Q: What does r²SCAN, of the electrons alone, at long wavelengths give for La4O12SnTi2 [R-3]?
A: The refractive index anisotropy (Δn) is 0.149 and the index of refraction (n) is 2.251.

Task: estimate the r²SCANh, of the electrons alone, at long wavelengths result for Bi2O7Si2 [C2/m].
Answer: refractive index anisotropy (Δn) 0.135 and index of refraction (n) 1.957

Task: estimate the r²SCAN, of the electrons alone, at long wavelengths result for La3O3Se [R-3].
Answer: refractive index anisotropy (Δn) 0.175 and index of refraction (n) 2.901

Q: What does r²SCAN, of the electrons alone, at long wavelengths give for AgIn5Te8 [P-42m]?
A: The refractive index anisotropy (Δn) is 0.008 and the index of refraction (n) is 3.060.

Q: What does B3LYP, of the electrons alone, at long wavelengths give for BeMgP4Sn2 [I-4]?
A: The refractive index anisotropy (Δn) is 0.019 and the index of refraction (n) is 2.972.

Q: What does r²SCAN, of the electrons alone, at long wavelengths give for GaS2 [P-1]?
A: The refractive index anisotropy (Δn) is 0.371 and the index of refraction (n) is 2.301.

Task: estimate the r²SCANh, of the electrons alone, at long wavelengths result for GeO8Ti3 [C222].
Answer: refractive index anisotropy (Δn) 0.014 and index of refraction (n) 2.245

Task: estimate the HSE06, on the structure from r²SCAN, of the electrons alone, at long wavelengths result for orthorhombic Gd2O5Ti.
Answer: refractive index anisotropy (Δn) 0.021 and index of refraction (n) 1.988

Task: estimate the HSEsol, of the electrons alone, at long wavelengths result for InSbTe3 [R3m].
Answer: refractive index anisotropy (Δn) 0.739 and index of refraction (n) 4.726

Q: What does r²SCAN0, of the electrons alone, at long wavelengths give for aluminum arsenite (AlAsO3) [R-3]?
A: The refractive index anisotropy (Δn) is 0.113 and the index of refraction (n) is 1.717.

Task: estimate the B3LYP, of the electrons alone, at long wavelengths result for MgS2Zn [Pna21].
Answer: refractive index anisotropy (Δn) 0.020 and index of refraction (n) 2.081

Q: What does r²SCAN0, of the electrons alone, at long wavelengths give for BaMgO2 [P3121]?
A: The refractive index anisotropy (Δn) is 0.016 and the index of refraction (n) is 1.768.

Task: estimate the HSE06, of the electrons alone, at long wavelengths result for Li2O9Ti4 [C2/m].
Answer: refractive index anisotropy (Δn) 0.275 and index of refraction (n) 1.938

Q: What does PBE0, of the electrons alone, at long wavelengths give for KZrF5 [P21/c]?
A: The refractive index anisotropy (Δn) is 0.064 and the index of refraction (n) is 1.405.

Task: estimate the HSE06, on the structure from r²SCAN+U, of the electrons alone, at long wavelengths result for O6VY3 [R-3].
Answer: refractive index anisotropy (Δn) 0.033 and index of refraction (n) 1.953

Task: estimate the HSE06, of the electrons alone, at long wavelengths result for InNaTe2 [I4/mcm].
Answer: refractive index anisotropy (Δn) 0.442 and index of refraction (n) 2.769